Calculated properties

clean Ru(0001), reaction HfI4 → HfI3* + I* at a full inhibitor layer of ethanol (bound by EtOH → C2H5O* + ½ H2; 5.7 per nm²), 1.57 nm² cell; optB88-vdW//r²SCAN+rVV10 (remark: not checked against measurements; from a constrained structure, not a true saddle; includes a rearrangement of the surface; other bonds change too; the inhibitors move aside, over an unknown barrier; the top may be a constrained point on the way into the layer); ΔE_TS (vs. separated reactants) 0.52 eV; inhibitor-induced shift in transition-state energy (inhibited minus uninhibited surface, each at its best site) 5.16 eV
surface reaction cyclo[C(CCH)CHCHCHCH](ads) → cyclo[C(CCH)CCHCHCH](ads) + H(ads) on CoAl(110) with mixed Al/Co termination; harmonic transition-state theory on optB88-vdW//rev-vdW-DF2 (remark: the same calculation in rev-vdW-DF2 missed its lab check on barriers); lg(k_fwd/s⁻¹) at 200 °C 8.0; lg(k_fwd/s⁻¹) at 300 °C 9.0; lg(k_fwd/s⁻¹) at 400 °C 9.7; log10 of the reverse rate coefficient in s⁻¹ per surface site at 300 °C, for unit coverages of the reacting species 7.4
the gas-phase dissociative electron attachment e⁻ + InMeI → InI + CH3⁻; CCSD(T)//ωB97X-D3(BJ) (remark: not checked against measurements); thermochemical onset at 0 K 0.56 eV
SF6 adsorbed on amorphous Al2O3 with 7.2 OH per nm², coverage 0.90 per nm², intact; ωB97M-V//r²SCAN+rVV10 (remark: not checked against measurements; one small patch, and a learned potential made the glass; the surface is metastable, as it has a lower form; a bond of the surface opens); adsorption energy, negative when adsorption is favourable -0.42 eV
Si(100)-2×1 fully covered by H-Si-Si-H dimers, recoil ejection of SiH from the surface, kick 25° from the outward normal at a random open azimuth to the group SiH as a whole, which has 3 Si-Si bonds to the surface and whose Si lies 1.39 Å below the highest atom, 1.18 nm² cell at 0 K, one trajectory after a recoil of 9.44 eV; r²SCAN molecular dynamics; E_k of SiH normal to the surface (t = 124.85 fs) 0.19 eV; E_k of SiH normal to the surface (t = 175.49 fs) 0.12 eV; E_k of SiH normal to the surface (t = 232.69 fs) 0.17 eV
a-InGaZnO4 (low density, 4.75 g/cc), O atom (neighbours Ga at 1.81 Å (which has 3 O), Ga at 1.89 Å (4 O), In at 2.20 Å (5 O); 3.29 Å from the defect) at an O vacancy (charge +1; the missing O was bonded to 2 In and 1 Ga; nearest metals In at 1.8 Å, Ga at 2.0 Å, Zn at 3.0 Å, In at 3.1 Å and Ga at 3.4 Å); LAK on r²SCAN geometries (remark: a learned potential made the glass; this form is never the stable one in HSE06); integrated s spin density within the atom's PAW sphere 0.003 electrons; p-orbital spin population in the atom's PAW sphere 0.061 electrons
rutile-type TiO2 with 1 substitutional Mg on the Ti sublattice and 1 vacancy on the O sublattice per 12-formula-unit cell, lowest arrangement found, stress-free, space group Pm, the ideal rutile cell's axes a ≤ b; DFT-LDA (remark: the same calculation in r2SCAN+rVV10 missed its lab check; the cell is polar, so this may be a frozen ferroelectric's response; undoped rutile TiO2 comes out much too soft); soft-mode wavenumber along a 80 1/cm; polar soft-mode frequency ω_SM along b 80 1/cm; ω_soft (E ∥ c) 42 1/cm; fraction of the a-axis ionic permittivity due to the soft mode 0.15; soft-mode dielectric strength normalised to the sum over all polar phonons (E ∥ b) 0.15; soft-mode fraction of the ionic dielectric constant along c 0.26
Ti(N(CH3)2)2 adsorbed on Si/Ti-terminated C54-TiSi2(131) (axes a < b < c); rev-vdW-DF2; Ti–H bond length in the adsorbate 2.13 angstrom